aluminium nitride, Al-site K, charge +1, spin 3/2, about C3v symmetry, nucleus: Al with 4 N at 1.88 to 1.90 Å, 3.25 Å from the atom with the most spin, mean of 3 alike | PBEsol on HSE06 geometries (remark: a state with opposed spins is lower; the ground state is unsure) | ²⁷Al quadrupolar coupling constant 1.77 MHz | ∫(ρ↑ − ρ↓) dV over the atom's Voronoi cell 0.000 electrons